First-principles data

At the PBE+D3(BJ) level, Cs2ZnS2 in Ibam, no. 72 shows a calculated lowest direct bandgap of 2.876 eV.
According to GW (G₀W₀@PBE), MgCdS2 in P3m1, no. 156 has a calculated lowest direct bandgap of 3.176 eV.
According to HSEsol, germania in C2221, no. 20 has a calculated lowest direct bandgap of 5.106 eV. Experimentally, GeO2 (rutile, P42/mnm) has a band gap of 4.68 eV.
At the revPBE level, zinc-blende gallium phosphide in F-43m, no. 216 shows a calculated lowest direct bandgap of 1.499 eV. When it is measured, the smallest direct gap is 2.77 eV (E0 transition).